r2SCAN+rVV10 gives a parallel bilayer of MoS2 sliding from AbA BcB to AbA CaC stacking (at +2% biaxial strain, sites lettered from the bottom, anions in capitals) (remark: this method missed its lab check) a shear soliton width (Frenkel-Kontorova model) of 3.83 nm.